Crystal & Symmetry & System & Method & Remark & Substitution energy [eV] \\
\hline
CaZr$_3$N$_4$ & P6$_3$/mmc & Hf$_{Zr}$ (site 2 of 2), 1-in-18 replacement & HSE06 & - & -0.07 \\
Ge$_7$C & Pmm2 & Mn$_{Ge}$ (site 1 of 5), 1-in-56 replacement & r2SCAN+rVV10 & doubtful: it includes the strain energy of another functional's geometry & 1.00 \\
SrPdSi & P2$_1$3 & Ag$_{Pd}$, 1-in-16 replacement & PBEsol & - & 1.34 \\
Ti$_3$Si & Cmcm & As$_{Si}$, 1-in-8 replacement & WC & doubtful: it includes the strain energy of another functional's geometry & -0.35 \\